Simulation summary

[r2SCAN on r2SCAN+rVV10 geometries] adsorbate-free Mo(110), surface Mo atom (bonded to 10 Mo, and to C of the adsorbate; 0.1 Å above the adsorbate-free surface's top heavy atom; one of 2 alike) beside intact adsorbed C2H4, coverage 0.89 per nm² (remark: at best metastable, as a reacted form is lower): Bader charge on Mo in the ground state = 0.14 e, net Bader charge of the core-ionized molybdenum atom, core-hole charge included = -0.30 e
[DFT-r2SCAN] 2H-MoS₂ (space group P6₃/mmc, #194), N-O pair (N_{S}–O_{S}), 2H polytype, at the measured lattice, charge -1: avg. Bader charge (3 Mo sites, 1.7 Å from defect center) = 1.50 e, avg. Bader charge (4 S sites, 3.4 Å from defect center) = -0.65 e, avg. Bader charge (7 S sites, 3.5 Å from defect center) = -0.65 e